Simulation summary

## rhombohedral HfSeH2 [R3m], (0001) biaxial strain, ε = -2.25%
MACE-MPA-0 (machine-learned potential) results
remark: without LO-TO splitting
highest-frequency Γ mode without LO–TO splitting: 1293 1/cm

## Mg5Zn2O7 [I4/mmm], at 10 GPa
PBEsol results
remark: without LO-TO splitting
highest-frequency Γ mode without LO–TO splitting: 692 1/cm

## C49-titanium disilicide, ε_[001] = +4.5%, uniaxial
PBEsol results
remark: without LO-TO splitting
highest-frequency Γ mode without LO–TO splitting: 429 1/cm

## VW2C2 [Immm]
HSE06 results
remark: without LO-TO splitting
highest-frequency Γ mode without LO–TO splitting: 733 1/cm

## orthorhombic Ga5As2Sb3 [Imm2]
PBEsol results
remark: without LO-TO splitting
highest-frequency Γ mode without LO–TO splitting: 250 1/cm

## KSr2O6I [R-3], +0.75% biaxial strain in the (11-20) plane
PBEsol results
remark: without LO-TO splitting
highest-frequency Γ mode without LO–TO splitting: 690 1/cm

## rhombohedral Na2CoO2 (sodium cobalt oxide) [R-3m]
SevenNet-0 (machine-learned potential) results
remark: without LO-TO splitting
highest-frequency Γ mode without LO–TO splitting: 380 1/cm

## cubic copper(I) tetracyanoborate [P-43m], uniaxially strained by -4.5% along [001], zero transverse strain
HSE06 results
remark: without LO-TO splitting
highest-frequency Γ mode without LO–TO splitting: 2399 1/cm

## Al4TeSeS2 [R3m], at 4 GPa
r²SCAN+D3(BJ) results
remark: without LO-TO splitting
highest-frequency Γ mode without LO–TO splitting: 495 1/cm

## tetragonal Zr2Pt2GaSb (zirconium platinum gallium antimonide) [I-42d], at 4 GPa
r2SCAN results
remark: without LO-TO splitting
highest-frequency Γ mode without LO–TO splitting: 246 1/cm

## tetragonal LaOsSi3 (lanthanum osmium silicide) [I4mm], (001) biaxial strain, ε = -2%
HSE06 results
remark: without LO-TO splitting
highest-frequency Γ mode without LO–TO splitting: 423 1/cm

## monoclinic MgCd2PbSSe3 [Pm]
HSE06 results
remark: without LO-TO splitting
highest-frequency Γ mode without LO–TO splitting: 346 1/cm